First-principles data

detailed balance with unit sticking on r²SCAN+rVV10//rev-vdW-DF2 run on Al(dmap)I2 adsorbed on Al-terminated Ni2Al3(10-11), dmap: 1-dimethylamino-2-propoxide (remark: the same calculation in rev-vdW-DF2 missed its lab check on binding energies; some starts fell apart, so it may be short-lived) finished: log10 k_des(200 °C) in s⁻¹ = -3.3, log10 k_des(300 °C) in s⁻¹ = 0.4, log10 k_des(400 °C) in s⁻¹ = 3.0